When orthorhombic LuCuO₃ (space group #57) is calculated with r²SCAN+U+rVV10, the bulk modulus is 158 GPa.
We ran G₀W₀@r²SCAN on hexagonal Cu₃Sn₂Sb (space group #194) (start: r²SCAN) and found that its inelastic lifetime τ of 2 eV electrons in the G0W0 approximation is 11.7 fs, its G0W0 electron inelastic mean free path at 2 eV is 11.5 nm, its G0W0 quasiparticle lifetime of holes 2 eV below the Fermi level is 12.6 fs, its inelastic scattering length of holes at 2 eV in the G0W0 approximation is 9.0 nm and its G0W0 electron inelastic mean free path at 5 eV is 2.5 nm.
When the orthorhombic NaCdSb(201) surface (space group #62) is calculated with DFT-r2SCAN, the surface energy is 0.40 J m⁻².
When trigonal CaMn₂Nb₃O₉ (space group #158) is calculated with DFT-r2SCAN, the theoretical bandgap is 0.00 eV.